Simulation summary

[PBEsol+D3] Ca3NAs (space group Pnma), (001) surface, 13.3 Å film (remark: doubtful: it includes the strain energy of another functional's geometry): surface energy γ = 1.21 J m-2
[DFT (PBEsol)] CuAgHf4 (100) (space group C2/m, no. 12), 17.0 Å thick layer: surface energy γ = 2.85 J m-2
[DFT (PBEsol)] HfZrN2 (space group P4/mmm), (110) surface, 4.5 Å film: surface energy γ = 1.69 J m-2
[CHGNet 0.3.0 (machine-learned potential)] PbSrTe2 (11-20) (space group R-3m, no. 166), 4.7 Å thick layer: surface energy γ = 0.23 J m-2
[MACE-MPA-0 (machine-learned potential)] Ta2O5 (tantala) (space group Cmmm, no. 65), (010) surface plane, 6.5 Å thick layer: surface energy γ = 0.70 J m-2
[PET-MAD-S 1.6 (machine-learned potential)] wurtzite cadmium selenide (10-10) (space group P63mc, no. 186), 14.9 Å thick layer: surface energy γ = 0.33 J m-2
[DFT (PBEsol)] α-PbO2 (space group Pbcn), (100) surface, 10.1 Å film: surface energy γ = 1.17 J m-2
[PET-OMAD-S (machine-learned potential)] PtPdS2 (110) (space group Pmm2, no. 25), 12.1 Å thick layer: surface energy γ = 0.87 J m-2
[DFT (PBE)] marcasite-type copper diselenide (110), 7.9 Å thick layer: surface energy γ = 0.39 J m-2
[r²SCAN+rVV10] SnPd2Ge (100) (space group Pmn21, no. 31), 5.4 Å thick layer (remark: doubtful: it includes the strain energy of another functional's geometry): surface energy γ = 1.36 J m-2
[MACE-MPA-0 (machine-learned potential)] YScN2 (space group C2/m), (010) surface, 8.3 Å film: surface energy γ = 2.23 J m-2
[WC] low quartz (silicon dioxide), (0001) surface plane, 5.5 Å thick layer (remark: doubtful: it includes the strain energy of another functional's geometry): surface energy γ = 2.33 J m-2; vs measured: SiO2 (quartz, P3121): mean surface energy 0.78 J/m² (powder)
[DFT (PBE)] PdCs2I2F4 (100) (space group C2/m, no. 12), 13.3 Å thick layer: surface energy γ = 0.12 J m-2
[DFT-LDA] In (indium) (space group Cmce, no. 64), (001) surface plane, 10.1 Å thick layer (remark: doubtful: it includes the strain energy of another functional's geometry): surface energy γ = 0.52 J m-2; vs measured: In (phase not stated): mean surface energy 0.674 J/m² (high temperature, printed temperature unit doubtful)
[WC] TiWV2 (110) (space group Fm-3m, no. 225), 8.7 Å thick layer (remark: doubtful: it includes the strain energy of another functional's geometry): surface energy γ = 2.55 J m-2
[MACE-MPA-0 (machine-learned potential)] SnCuAg2 (100) (space group Pmn21, no. 31), 4.6 Å thick layer: surface energy γ = 0.58 J m-2
[r2SCAN meta-GGA] Au (gold) (space group Fm-3m, no. 225), (001) surface plane, 12.4 Å thick layer: surface energy γ = 1.03 J m-2; vs measured: Au (Fm-3m): mean surface energy 1.37 J/m²
[vdW-DF-cx] Zn2MgTe3 (11-20) (space group P3m1, no. 156), 6.7 Å thick layer (remark: doubtful: it includes the strain energy of another functional's geometry): surface energy γ = 0.47 J m-2
[DFT (PBE)] zircon-type calcium chromate (110), 7.8 Å thick layer (remark: doubtful): surface energy γ = 0.40 J m-2
[r2SCAN meta-GGA] Mg3P2 (magnesium phosphide) (space group P-3m1, no. 164), (11-20) surface plane, 8.3 Å thick layer (remark: doubtful: it includes the strain energy of another functional's geometry): surface energy γ = 0.96 J m-2
[DFT (PBE)] monoclinic zirconium dioxide (001), 5.3 Å thick layer: surface energy γ = 1.04 J m-2; vs measured: ZrO2 (monoclinic, P21/c): mean surface energy 2.9 J/m² (surface enthalpy, hydrated surface, averaged over facets, calorimetry on nanoparticles)
[r2SCAN meta-GGA] chalcopyrite cadmium germanium phosphide (110), 4.0 Å thick layer (remark: doubtful: it includes the strain energy of another functional's geometry): surface energy γ = 0.60 J m-2
[DFT (PBEsol)] Nb3Au2 (space group I4/mmm), (001) surface, 22.7 Å film: surface energy γ = 1.77 J m-2
[PET-OMAD-S (machine-learned potential)] GaAl2In3P3As3 (010) (space group Cm, no. 8), 12.3 Å thick layer: surface energy γ = 0.73 J m-2
[PBE+D3(BJ)] rock-salt indium(III) arsenide (001) (space group Fm-3m, no. 225), 17.3 Å thick layer (remark: doubtful: it includes the strain energy of another functional's geometry): surface energy γ = 0.60 J m-2; vs measured: InAs (F-43m): surface energy 0.43 J/m² (single crystal, (110) face, indentation)
[DFT (PBEsol)] wurtzite ZnSe (space group P63mc), (10-10) surface, 14.0 Å film (remark: doubtful: it includes the strain energy of another functional's geometry): surface energy γ = 0.43 J m-2; vs measured: ZnSe (F-43m): surface energy 0.6 J/m² ((110) face, fracture energy, fracture experiments)
[DFT (PBE)] PdCoSi2 (001) (space group P21, no. 4), 14.0 Å thick layer: surface energy γ = 1.12 J m-2
[PET-OMat-S (machine-learned potential)] Sn2Si3CGe4 (010) (space group Imm2, no. 44), 7.9 Å thick layer: surface energy γ = 0.84 J m-2
[r2SCAN meta-GGA] bridgmanite (magnesium metasilicate) (space group Pnma, no. 62), (001) surface plane, 9.5 Å thick layer (remark: doubtful: it includes the strain energy of another functional's geometry): surface energy γ = 1.57 J m-2
[SCAN] Zn2Te3O8 (space group C2/c), (001) surface, 11.5 Å film (remark: doubtful: it includes the strain energy of another functional's geometry): surface energy γ = 0.42 J m-2
[PET-OMAD-S (machine-learned potential)] PtSeTe (10-10) (space group P-3m1, no. 164), 6.8 Å thick layer: surface energy γ = 0.53 J m-2
[DFT-LDA] rutile vanadium dioxide (100) (space group P42/mnm, no. 136), 4.5 Å thick layer: surface energy γ = 1.16 J m-2